{"formula": "scandium metaphosphate", "sg": "Cc", "xc": "r²SCAN with independent particles and HSE06's gap", "Abbe number V_d": 70.0, "difference in optical absorption threshold between polarizations [eV]": 0.04, "independent-particle electronic dielectric constant": 2.52, "theoretical maximum solar cell efficiency for a film 500 nm thick [%]": 0.0, "optical absorption coefficient α at 589 nm [per μm]": 0.00}
{"formula": "Sr3Al3N5", "sg": "P-1", "xc": "HSE06", "computed energy gap [eV]": 3.35}